We ran DFT (PBE) on CsRu₂O₆ (Fd3̄m) and found that its density of states N(E) averaged over approximately E_F ± 0.4 eV is 0.731 states/eV per atom.
When Li2Be2SiS (P4mm) is calculated with DFT (PBE), the m_h* (harmonic average over directions) is 0.553 mₑ.
When HfSiO4 (Cmmm) (+4.5% shear strain between [010] and [100]) is calculated with GW (G₀W₀@PBE), the theoretical band gap is 3.88 eV. Experiment gives unstrained HfSiO4 (amorphous) a band gap of 6.0 eV.
We ran PET-OMat-S (machine-learned potential) on W₂MoSi₆ (C222) (+2% biaxial strain in the (001) plane, other dimensions held) and found that its softest optical mode frequency at q = 0 (negative if unstable) is 133.8 cm⁻¹.
When ZnSiO₃ (Pnma) is calculated with DFT (PBEsol), the formation enthalpy is -2.18 eV atom⁻¹. In the lab, ZnSiO3 (phase not stated) shows a formation enthalpy of -294.6 kcal/mol (298 K).
When Cs₂AgBiIBr₅ (I4mm) (at 6 GPa) is calculated with DFT (PBE), the m_h* (harmonic average over directions) is 0.275 mₑ.
When K2LiFeF6 (P-3m1) is calculated with SevenNet-0 (machine-learned potential), the softest optical mode frequency at q = 0 (negative if unstable) is -27.09 cm⁻¹.
When CdZnO2 (P3m1) (+2.25% biaxial strain in the (0001) plane, other dimensions held) is calculated with hybrid DFT (HSE06), the theoretical band gap is 1.45 eV.